{"compound": "interstitial O defect in the near-interface region of model 2 of the SiO2/Si(001) stack", "system": "d = 5.7 Å into a-SiO2 (interface 2), coordination 1 O + 1 Si for charge 0 and 2 Si for charge -2", "method": "HISS", "remark": "one site in one model; the same calculation in HSE06 missed its lab check", "thermodynamic charge-state transition energy (0/-2) from the top of the silicon valence band [eV]": 0.95}
{"compound": "an O vacancy near the interface of HfO2/SiO2 on Si(110)", "system": "1.9 Å into the amorphous SiO2 from interface 1, the upper (110) face of Si against SiO2, at a site bonded to 2 Si", "method": "TASK", "remark": "one site in one model; one charge is only metastable; the defect moves or rebonds away from this site; not converged with the cell's size; the same calculation in HSE06 missed its lab check", "thermodynamic charge-state transition energy (+2/0) from the top of the silicon valence band [eV]": -0.68}